Calculated properties

When L12 Ni3Ge (Pm-3m) (at 4 GPa) is calculated with AM05 (remark: doubtful), the D(E) averaged from about 0.2 eV below to about 0.2 eV above EF is 0.478 states/eV per atom.
When Ga3Li (Pm-3m, cubic) (-2.4% biaxial strain in the (111) plane) is calculated with DFT-r2SCAN, the D(E) averaged from about 0.2 eV below to about 0.2 eV above EF is 0.304 states/eV per atom, the strain energy per atom is 5.530 meV/atom and the average in-plane stress (σxx + σyy)/2 (tensile > 0) is -2.533 GPa.
When TiWRuAl2 (I4mm, tetragonal) is calculated with LAK, the D(E) averaged from about 0.2 eV below to about 0.2 eV above EF is 0.627 states/eV per atom.
We ran DFT-PBEsol on VNiP (F-43m, cubic) and found that its D(E) averaged from about 0.2 eV below to about 0.2 eV above EF is 0.877 states/eV per atom, its average electron speed at the Fermi level is 1.811 10⁵ m/s, its spin polarization near the Fermi level is 58.05 % and its maximum site-projected spin moment is 1.310 μB.